r2SCAN+rVV10 gives the ligand transfer O* + Hacac → O-H* + acac*, which hands acac to a top Si atom (originally bonded to 4 O) on amorphous SiO2 presenting 1.4 free OH per nm² (lateral cell area of 1.45 nm²) (remark: one patch of a glass that a learned potential made; the site is in a strained three-membered ring; the surface is metastable, as it has a lower form) a net Bader charge on the reacting Si atom at the saddle point of 3.33 e and a net Bader charge on the reacting H atom at the saddle point of 0.67 e.